Within HSE06+D3(BJ), an O vacancy with added F near the interface of amorphous Al₂O₃ on monolayer WSe₂ (1.7 Å into the amorphous Al2O3 from interface 1) (remark: one site in one model; a lower structure may be missing; not checked against measurements) is found to have a binding energy (positive if bound) relative to interstitial F 4.1 Å into the amorphous Al2O3 (Fermi level at the VBM of monolayer WSe2) of 3.94 eV.